Simulation summary

rhombohedral InAlS3 (R3c, no. 161); TASK; calculated electronic band gap 3.0 eV
cubic FrCsTiCl6 (F-43m, no. 216); PBEsol; calculated electronic band gap 2.3 eV
Nb4V2CN (P-3m1); HSE06; calculated electronic band gap 0.0 eV
cubic LiTaRuSn (F-43m, no. 216); SCAN; calculated electronic band gap 0.9 eV
tetragonal ordered CaS0.25Se0.75 (P4/mmm, no. 123), in the Sr4SSe3 lattice; HLE16; calculated electronic band gap 3.1 eV
cubic W6RuCo (Pm-3, no. 200); PBEsol; calculated electronic band gap 0.0 eV
WRu2Ni (P4/mmm); HSE06; calculated electronic band gap 0.0 eV
Zr2AuCu (Cmmm); rev-vdW-DF2; calculated electronic band gap 0.0 eV
cubic V3W5 (Im-3m, no. 229), biaxial ε∥ = -1.5%, (110) plane; r2SCAN; calculated electronic band gap 0.0 eV
triclinic PTeS2 (P1, no. 1); GW (G0W0 from PBEsol); calculated electronic band gap 1.7 eV
TiMoCu (P4/nmm), +1.5% biaxial strain in the (100) plane, other dimensions held; AM05; calculated electronic band gap 0.0 eV
orthorhombic magnesium orthovanadate (Mg3V2O8) (Cmce, no. 64), +1.5% equibiaxial strain in (100), other strain components zero; HSE06; calculated electronic band gap 4.9 eV [lab value: unstrained Mg3V2O8 (Cmce): optical gap = 3.85 eV (fundamental absorption boundary, optical absorption)]